Crystal  Space group  System  Functional  Remark  Substitution energy [eV]
Y$_8$GeAs$_3$Te$_4$  R$\bar{3}$m, No. 166  selenium-on-tellurium substitution (site 1 of 2), 1 in 8  r2SCAN+SOC  doubtful: it includes the strain energy of another functional's geometry  -0.70
bcc molybdenum  -  zirconium substitutional, 1 in 32  LDA  doubtful: it includes the strain energy of another functional's geometry  -0.31
Cu$_2$InSeS$_2$  Cc, No. 9  tellurium-on-selenium substitution, 1 in 6  BEEF-vdW  doubtful: it includes the strain energy of another functional's geometry  0.36
In$_3$SbTe$_6$  P2$_1$/m, No. 11  lead-on-antimony substitution, 1 in 4  rVV10  -  -0.60
TiMo$_2$Al$_8$  Cm, No. 8  tungsten-on-molybdenum substitution (next to 12 Al), 1 in 10  r2SCAN+rVV10  doubtful: it includes the strain energy of another functional's geometry  0.64
RbCdCrCl$_6$  P312, No. 149  manganese-on-chromium substitution, 1 in 6  r2SCAN+rVV10  -  0.72
α-arsenic  -  silicon substitutional, 1 in 54  OFR2  doubtful: it includes the strain energy of another functional's geometry  0.03
Ir$_3$ZnGa$_2$  P4/mmm, No. 123  cadmium-on-zinc substitution, 1 in 4  r²SCAN  -  1.22